First-principles data

1. Ca3SrN2F2 [#166]: HSE06 bulk modulus 69 GPa
2. CuAgZr4 [#123]: EAM (force field) (remark: doubtful: it relaxed to a cell whose proportions differ from the given one's by over 8%) bulk modulus 108 GPa